Calculations on perovskite (BaTiO3)_8 containing 1 Ti-site Mg and 2 Ba-site La (most stable configuration found, relaxed to zero stress, Amm2, apc ≤ bpc ≤ cpc) with LDA (remark: the same calculation in PBEsol on the r2SCAN+rVV10 structure missed its lab check) yield a high-frequency dielectric constant along a of 6.13, an optical dielectric constant along the b axis of 5.95 and an optical permittivity ε∞ along c of 5.95. With LAK on r2SCAN geometries, we obtain for a Zn atom (neighbours O at 1.87, 1.92 and 1.93 Å; nearest metal Ga at 3.01 Å; 2.61 Å from the defect) at an O vacancy (charge +2; the missing O was bonded to 2 Ga and 1 Zn; nearest metals Zn at 2.6 Å, Zn at 3.0 Å, Ga at 3.1 Å, Ga at 3.2 Å and Ga at 3.6 Å) in amorphous ternary oxide containing gallium and zinc in a mole ratio of 2 to 1 (remark: such values missed their lab check; a learned potential made the glass) a C_Q(⁶⁷Zn) of 54.1 MHz and a quadrupole asymmetry parameter η of 0.15.